Ga2Al3P5 [Imm2]
functional: PBEsol
a-axis lattice constant: 3.861 Å
unit-cell edge length b: 19.29 Å
lattice constant c: 5.452 Å

Sc₃InGa₂N₆ [P3m1]
functional: r2SCAN
a-axis lattice constant: 3.153 Å
lattice constant c: 15.21 Å